Crystal	Space group	System	Method	Aggregate shear-wave velocity V$_S$ [km/s]	Debye temperature from elastic constants [K]
cadmium beryllium sulfide Cd$_3$Be$_2$S$_5$	Imm2	-	DFT (PBEsol)	2.581	317.7
AlGaCdSe$_3$Te	P1	-	r2SCAN meta-GGA	2.011	219.8
hafnium silicide Hf$_2$Si	P$\bar{6}$2m	-	r2SCAN meta-GGA	2.843	352.6
LuAl2GaN4	Cmmm	-	DFT (PBEsol)	4.258	654.4
MgHfPtZn intermetallic	P$\bar{4}$2m	-	PET-OMat-S (machine-learned potential)	1.963	253.7
barium aluminum oxide Ba$_2$AlO$_4$	I4/mmm	-	HSE06 hybrid DFT	2.855	387.8
lithium technetium oxide LiTcO$_4$	Cmcm	-	DFT (PBEsol)	2.338	326.4
scandium indium sulfide ScIn$_3$S$_6$	R32	R32 chemical order, 50% hetero-pairs	PET-MAD-S 1.6 (machine-learned potential)	2.494	297.6